Computed values

We ran r2SCAN on ZrTaC [C2/m] and found that its avg. Bader vol. (Zr) is 14.4 Å³, its avg. Bader vol. (Ta) is 19.1 Å³ and its avg. Bader vol. (C) is 12.6 Å³.
When the Pr-Au-Sn compound Pr₃Au₆Sn₅ [Pmmn, #59] is calculated with r2SCAN, the avg. Bader charge (Pr) is 1.58 e, the avg. Bader charge (Au) is -0.92 e and the avg. Bader charge (Sn) is 0.15 e.
When lanthanum nickel rhodium antimonide (La₂Ni₄RhSb₃) [P4̄m2, #115] is calculated with r2SCAN, the D(EF) is 0.93 per eV per atom.
We ran r2SCAN+U on AlTi2VO6 [P1] and found that its aluminum electric field gradient (Vzz) is -0.25 ×10²¹ V/m², its EFG asymmetry parameter η at the Al site is 0.94, its Al quadrupolar coupling constant CQ (absolute value) is 0.870 MHz, its max. NQR freq. (Al) is 0.232 MHz, its vanadium electric field gradient (Vzz) is 0.42 ×10²¹ V/m² and its EFG asymmetry parameter η at the V site is 0.28.
We ran r2SCAN on the Sc-Zn-Ga compound Sc₂Zn₃Ga₂ [C2/m, #12] and found that its interband imaginary permittivity ε″ at 0.5 eV is 47, its interband imaginary permittivity ε″ at 0.75 eV is 31, its interband imaginary permittivity ε″ at 1 eV is 27, its interband imaginary permittivity ε″ at 1.25 eV is 26, its interband imaginary permittivity ε″ at 1.5 eV is 22 and its interband imaginary permittivity ε″ at 2 eV is 20.
We ran r2SCAN+rVV10 on C₁₈H₁₄N₄S₃ [C2/c, #15] and found that its electron effective mass me* along the c direction is 5.8 m_e, its electron effective mass perpendicular to the bc plane is 21 m_e and its me* along b is 22 m_e.
We ran r2SCAN on potassium thallium chromium oxide (KTlCrO₄) [Cmcm, #63] and found that its enthalpy of formation is -1.81 eV/atom.
When HHoO₁₂P₄ [P2₁/c, #14] is calculated with r2SCAN, the electron effective mass for density of states calculations is 0.55 m_e, the effective density of states for electrons at T = 300 K is 1e+19 per cm³, the energy offset of the second conduction band from the first is 0.78 eV, the hole eff. mass is 47 m_e, the density of states effective mass of holes is 20 m_e and the NV (300 K) is 2.3e+21 per cm³.